Simulation summary

1. Pt₃Ir₆Zr₂Hf [#12]: hybrid DFT (HSE06) density of states within about 0.4 eV of the Fermi energy 0.329 states/eV per atom, Hill shear modulus 180.6 GPa, polycrystalline Young's modulus (Hill) 448.4 GPa, max. Γ phonon freq. (computed cell) 222.3 cm-1, enthalpy of mixing ΔH_mix from the P4/mmm end members ZrIr₂Pt and HfIr₂Pt 0.402 meV/atom, ν_VRH 0.242
2. Hf4AlPb [I422]: WC density of states within about 0.4 eV of the Fermi energy 0.724 states/eV per atom
3. V₂NbTa₄ [#65]: v2-sregTM density of states within about 0.4 eV of the Fermi energy 0.971 states/eV per atom
4. Sc₂C [#227]: DFT (PBEsol) density of states within about 0.4 eV of the Fermi energy 0.799 states/eV per atom, Hill shear modulus 51.21 GPa, polycrystalline Young's modulus (Hill) 128.3 GPa, single-crystal elastic constant C11 134.4 GPa, single-crystal elastic constant C12 62.54 GPa, single-crystal elastic constant C44 64.92 GPa
5. CdZnAs₄ [#10]: DFT (PBEsol) density of states within about 0.4 eV of the Fermi energy 0.389 states/eV per atom, max. Γ phonon freq. (computed cell) 202.6 cm-1, enthalpy of mixing ΔH_mix from the P3̄m1 end members CdAs₂ and ZnAs₂ 12.87 meV/atom
6. AuPbBi [F-43m]: DFT (r2SCAN) (remark: doubtful) density of states within about 0.4 eV of the Fermi energy 0.356 states/eV per atom
7. V₂WC₂Si [#194]: WC density of states within about 0.4 eV of the Fermi energy 0.744 states/eV per atom
8. Re₄S₅Se₃ [#8]: optB88-vdW (remark: doubtful: the cells may differ in a second way, such as a distortion that only some of them made, so their differences needn't come from the stated change) density of states within about 0.4 eV of the Fermi energy 0.304 states/eV per atom
9. AlNi₂Mg [#123]: WC density of states within about 0.4 eV of the Fermi energy 0.497 states/eV per atom
10. rock-salt LaSe [Fm-3m]: hybrid DFT (HSE06) density of states within about 0.4 eV of the Fermi energy 0.401 states/eV per atom
11. Hf2SiPTe2 [P-4m2]: DFT (LDA) density of states within about 0.4 eV of the Fermi energy 0.236 states/eV per atom
12. Na2FeBr4 [Cmmm]: LAK density of states within about 0.4 eV of the Fermi energy 0.364 states/eV per atom, spin polarization P close to the Fermi level -100 %, largest local magnetic moment (spin contribution) 3.623 μB
13. SrCa3Hg8 [Cm]: DFT (PBEsol) density of states within about 0.4 eV of the Fermi energy 0.511 states/eV per atom, max. Γ phonon freq. (computed cell) 192.6 cm-1
14. AgMgCo₂Hf₈ [#139]: r2SCAN+rVV10 density of states within about 0.4 eV of the Fermi energy 0.606 states/eV per atom, spin polarization P close to the Fermi level -5.91 %, largest local magnetic moment (spin contribution) 1.379 μB
15. NbRu3 [R-3m]: HSEsol density of states within about 0.4 eV of the Fermi energy 0.853 states/eV per atom
16. Fe₄SbAs [#74]: DFT (PBEsol) density of states within about 0.4 eV of the Fermi energy 0.971 states/eV per atom, spin polarization P close to the Fermi level -24.00 %, largest local magnetic moment (spin contribution) 2.535 μB
17. Ga₇PBi₆ [#119]: DFT (r2SCAN) density of states within about 0.4 eV of the Fermi energy 0.091 states/eV per atom
18. AlB2-type MoB₂: vdW-DF3-opt1 density of states within about 0.4 eV of the Fermi energy 0.488 states/eV per atom
19. Sn3Hg2PbS6 [P-31m]: vdW-DF3-opt2 density of states within about 0.4 eV of the Fermi energy 0.272 states/eV per atom, max. Γ phonon freq. (computed cell) 277.6 cm-1
20. HfTa₄VC₆ [#164]: hybrid DFT (HSE06) density of states within about 0.4 eV of the Fermi energy 0.284 states/eV per atom
21. GaInBa₆O₁₀ [#121], +3% equibiaxial strain in (001): DFT (r2SCAN) density of states within about 0.4 eV of the Fermi energy 1.131 states/eV per atom, strain energy per atom 9.830 meV/atom, half-trace of the in-plane stress tensor (compression negative) 2.717 GPa
22. BaSrCaFeO5 [Imm2]: hybrid DFT (HSE06) density of states within about 0.4 eV of the Fermi energy 0.151 states/eV per atom, spin polarization P close to the Fermi level 100 %, largest local magnetic moment (spin contribution) 3.617 μB, enthalpy of mixing ΔH_mix from the Immm end members BaSr₂FeO₅ and BaCa₂FeO₅ 8.363 meV/atom
23. Ag₁₀SiGe [#44]: MS-B86bl density of states within about 0.4 eV of the Fermi energy 0.323 states/eV per atom
24. Al₈Au₃Pt [#221]: DFT (r2SCAN) (remark: doubtful) density of states within about 0.4 eV of the Fermi energy 0.379 states/eV per atom, enthalpy of mixing ΔH_mix from the Fm3̄m end members AuAl₂ and PtAl₂ 1.888 meV/atom
25. W3TaSi2C6 [P3m1]: DFT (PBEsol) density of states within about 0.4 eV of the Fermi energy 0.466 states/eV per atom
26. Mo₃Nb₆ZrHf₂ [#65]: hybrid DFT (HSE06) density of states within about 0.4 eV of the Fermi energy 0.908 states/eV per atom, enthalpy of mixing ΔH_mix from the P4/mmm end members HfNb₂Mo and ZrNb₂Mo 0.601 meV/atom
27. Nb₅Ge [#65]: DFT (PBEsol) density of states within about 0.4 eV of the Fermi energy 0.861 states/eV per atom, Hill shear modulus 36.36 GPa, polycrystalline Young's modulus (Hill) 102.3 GPa, max. Γ phonon freq. (computed cell) 251.3 cm-1, ν_VRH 0.407, longitudinal wave speed cL in a polycrystal 5.148 km/s
28. Hf2Ta3VC6 [P-3m1]: MS1 density of states within about 0.4 eV of the Fermi energy 0.308 states/eV per atom
29. Al₃Ni₄Nb₂Ge₃ [#139]: r2SCAN+rVV10 density of states within about 0.4 eV of the Fermi energy 0.316 states/eV per atom
30. Sr3TiAl2O9 [P-3m1]: hybrid DFT (HSE06) density of states within about 0.4 eV of the Fermi energy 0.398 states/eV per atom, Hill shear modulus 98.68 GPa, polycrystalline Young's modulus (Hill) 248.9 GPa, single-crystal elastic constant C11 308.4 GPa, single-crystal elastic constant C12 111.3 GPa, single-crystal elastic constant C13 101.5 GPa
31. PdPt₂Sc [#123]: DFT (r2SCAN) density of states within about 0.4 eV of the Fermi energy 0.671 states/eV per atom, max. Γ phonon freq. (computed cell) 229.3 cm-1
32. Zn₂ZrY [#123]: DFT (PBEsol) density of states within about 0.4 eV of the Fermi energy 0.782 states/eV per atom